Computed values

With HSE06, we obtain for a film with its surfaces parallel to the (001) planes of NaSbS2 (approx. thickness 11 Å, Tl instead of the outermost Na) an ionization potential of 4.39 eV. Calculations on the Ag2HgGeSe4 (1 0 0) surface (I-42m) (d_slab = 5.9 Å) with r2SCAN+D3(BJ) yield an ionization potential of 5.89 eV.